Calculated properties

Crystal; Space group; System; Theory; Remark; ρ × λ parallel to the c axis [10⁻¹⁶ Ω m²]
Mg3Zr; P4/mmm; -; DFT (PBEsol); -; 30.70
Sr3CaGa2; No. 123; -; r2SCAN meta-GGA; -; 22.90
BaLaAg2Sb2; No. 164; -; DFT (PBEsol); doubtful; 114.6
AlLa3Y2; P4/mmm; -; DFT (PBEsol); -; 23.73
Zr3C2; No. 166; on the lattice of Ta3C2; r2SCAN meta-GGA; -; 19.41
BaHfRuAs2; No. 119; -; r2SCAN meta-GGA; -; 84.93
Zr2Ga; No. 194; -; r2SCAN+D3(BJ); -; 6.906
In5Cu; P-3m1; -; DFT (PBEsol); -; 7.463